1. alpha-AlF3 (01-12), 6-fold coordinated site, ligand transfer F* + Zn(CH3)2 → CH3* + ZnF(CH3), which hands CH3 to a top Al atom (originally bonded to 6 F), 1.92 nm² cell: r2SCAN+rVV10 (remark: not checked against measurements) energy of the most strongly bound state found (relative to the separated reactants) -1.63 eV, reaction energy (from the most strongly bound state found to the separated products) 2.62 eV
2. LiF(100) surface, ligand transfer F* + BCl3 → Cl* + BFCl2, which hands Cl to a top Li atom (originally bonded to 5 F), 1.18 nm² cell: ωB97M-V//r2SCAN+rVV10 (remark: not checked against measurements) energy of the most strongly bound state found (relative to the separated reactants) -1.20 eV, reaction energy (from the most strongly bound state found to the separated products) 0.84 eV
3. (100)-oriented β-ZrF4 surface, ligand transfer F* + Al(CH3)3 → CH3* + AlF(CH3)2, which hands CH3 to a top Zr atom (originally bonded to 6 F), 1.54 nm² cell: HSE06-D3(BJ)//r2SCAN+rVV10 (remark: not checked against measurements) energy of the most strongly bound state found (relative to the separated reactants) -1.79 eV, reaction energy (from the most strongly bound state found to the separated products) 2.01 eV
4. HfF4(-111) surface, ligand transfer F* + Hhfac → hfac* + HF, which hands hfac to a top Hf atom (originally bonded to 6 F), 1.78 nm² cell: r2SCAN+rVV10 (remark: not checked against measurements) energy of the most strongly bound state found (relative to the separated reactants) -1.64 eV, reaction energy (from the most strongly bound state found to the separated products) 1.00 eV
5. fivefold-coordinated site on ScF3(100), ligand transfer F* + BBr3 → Br* + BFBr2, which hands Br to a top Sc atom (originally bonded to 5 F), 1.62 nm² cell: RPBE//r2SCAN+rVV10 (remark: not checked against measurements) energy of the most strongly bound state found (relative to the separated reactants) -0.64 eV, reaction energy (from the most strongly bound state found to the separated products) 0.31 eV